When Sc3In3HfSe8 [R-3m] is calculated with MACE-MPA-0 (machine-learned potential) (remark: without LO-TO splitting), the highest optical phonon frequency at Γ is 253 cm-1. When CuNb2CS2 [P3m1] is calculated with PBEsol, the DOS within ~0.2 eV of E_F is 0.292 states/eV per atom, the arithmetic mean of the Voigt and Reuss shear moduli is 79.85 GPa, the VRH Young's modulus is 207.8 GPa, the C11 is 274.9 GPa, the C12 is 92.91 GPa and the C13 is 132.9 GPa.